formula & space group & theory & result \\
\hline
Sr$_2$InAl$_3$ & Cm & r²SCAN & ⟨ε$_2$^inter⟩ (800–2500 nm) 26 \\
SrZnNi$_2$F$_8$ & Cmmm & HSE & computed lowest direct bandgap 6.25 eV \\
MgScZr$_2$N$_4$ & Imma & r²SCAN & distance between the nearest zirconium and nitrogen atoms 2.24 Å; distance between the nearest scandium and nitrogen atoms 2.27 Å; distance between the nearest magnesium and nitrogen atoms 2.28 Å \\
Ra$_2$TiTaO$_6$ & I4/mmm & r²SCAN+U shifted to the HSE06 gap & refractive index in the long-wavelength limit 2.18; electronic part of the relative permittivity (ε$_{el}$) 4.74; refractive index at 589 nm 2.26; birefringence in the long-wavelength limit 0.027; optical anisotropy Δn (589 nm) 0.053; direct absorption onset at α = 1 μm⁻¹ 3.45 eV \\